[DFT (r2SCAN)] R3m InGaZnO4 with 6.25% of the O atoms replaced by Br (3.1×10²¹ cm⁻³), crystal with Ga and Zn in separate layers, periodic array of neutral dopants, site beside 1 Ga and 3 Zn, at the undoped r2SCAN lattice, site symmetry 3m (remark: not checked against measurements; the structure may be peculiar to so small a cell): c-axis lattice strain upon cell relaxation = 3.992 %, relative change in lattice parameter perpendicular to c at zero stress = 0.992 %, Δa/a per unit doping concentration = 6.50 Å³, calculated lattice-strain contribution to the doping-induced band gap change = -0.281 eV